{"formula": "low-density amorphous InGaZnO4 (5.24 g/cm³)", "case": "In atom (neighbours O at 2.08, 2.09, 2.10 and 2.33 Å; nearest metal Zn at 3.01 Å; 1.84 Å from the defect) with the most spin in its sphere at an O vacancy (charge +1; the missing O was bonded to 2 In and 2 Zn; nearest metals In at 1.8 Å, In at 2.1 Å, Zn at 2.2 Å, Zn at 2.3 Å and Ga at 3.4 Å)", "xc": "LAK on r2SCAN geometries", "remark": "a learned potential made the glass; this form is never the stable one in HSE06", "net s spin on the atom (in its PAW sphere) [electrons]": 0.114, "net p spin on the atom (in its PAW sphere) [electrons]": 0.108, "net d spin on the atom (in its PAW sphere) [electrons]": 0.000}